Calculated properties

Calculations on Ni2TbGeP (#107) with DFT (r2SCAN) (remark: 4f levels left out) yield a calculated band gap of 0.00 eV.

With r2SCANh, we obtain for ordered Ba0.875Sr0.125Cu2O2 (#121) a calculated band gap of 2.40 eV.

Calculations on ordered BeTe0.5Se0.5 (#122) with DFT (r2SCAN) yield a calculated band gap of 2.62 eV.

Calculations on cubic Na3SbSe4 (#217) with DFT (r2SCAN) yield a calculated band gap of 1.44 eV.

With evGW0, we obtain for 2H-WSe2 (#194) a calculated band gap of 1.50 eV. In experiments on it, the band gap is 1.2 eV (n-type).

Calculations on AlSc3O6 (#206) with hybrid DFT (HSE06) yield a calculated band gap of 4.81 eV.

Calculations on BiAgTe2 (#166) with HSE06 with spin-orbit coupling yield a calculated band gap of 0.14 eV. As measured, BiAgTe2 (rocksalt (B1), Fm-3m) has a band gap of 0.3 eV.

With G0W0 with spin-orbit coupling, we obtain for TlHgAs3S6 (P21/c) a calculated band gap of 2.52 eV.